DFT results

According to vdW-DF2, PbCuAsS3 (space group Pmn21) has a theoretical min. direct gap of 0.69 eV. Measurements on it find a band gap of 1.33 eV (295 K).
At the r2SCAN0 level, LiNO3 (lithium nitrate) (space group No. 167) shows a theoretical min. direct gap of 6.90 eV.